We ran MACE-MPA-0 (machine-learned potential) on MgAl2HfO6 in P4/mmm and found that its second-order elastic constant C44 is 116.7 GPa, its polycrystalline Poisson's ratio ν (Hill average) is 0.251, its longitudinal sound speed in the polycrystalline material is 7.695 km/s, its transverse sound velocity vt of the polycrystalline aggregate is 4.435 km/s and its elastic-constant Debye temperature TD is 687.1 K.